We ran r2SCAN on a vacancy of As next to a vacancy of Ga in CuAu-I ordered InGaAs2 (space group P-4m2) (an ordered alloy) and found that its metastable trap level E_t − E_v (0/1-) is 0.17 eV and its metastable trap level E_t − E_v (1-/2-) is 0.21 eV. We ran r2SCAN on the (021) surface of ZrSi2-type hafnium disilicide (terminated by Si over Si and Hf) and found that its surface relaxation Δz of the outer Si atoms (relative to the slab center, outward positive) is 0.01 Å. When the (010) surface of Cs2Li3I5 (space group C2/m) (terminated by Cs2Li3I5 over Cs2Li3I5, from the bulk band edges) is calculated with HSE06, the electron affinity is 1.19 eV. We ran r2SCAN on the (001) surface of Ti3P-type Nb3Si (space group P42/n) (ending in Nb over Nb and NbSi) and found that its work function φ is 3.52 eV.